Calculated properties

At the MS0 level, AuAsSe [P21/m] shows a near-Fermi-level density of states (DOS, window half-width ≈ 0.2 eV) of 0.427 states/eV per atom.

According to hybrid DFT (HSE06), NbW5Mo [Fmm2, No. 42] (+2.25% (001) biaxial strain, out-of-plane dimension fixed) has a near-Fermi-level density of states (DOS, window half-width ≈ 0.2 eV) of 0.332 states/eV per atom, a strain energy per atom of 32.96 meV per atom and a mean in-plane stress σ_∥ (positive = tensile) of 14.01 GPa.